{"formula": "CuNb2Sb3", "sg": "P-4m2", "case": "+1.5% uniaxial strain along [001]", "xc": "HSE06", "remark": "without LO-TO splitting", "highest Γ-point phonon frequency [cm^-1]": 225}